Computed values

Task: estimate the HSE06 result for Ta4Nb4NiPd3 (space group I4mm) (at a pressure of 6 GPa).
Answer: DOS near E_F (about ±0.4 eV) 0.600 states/eV per atom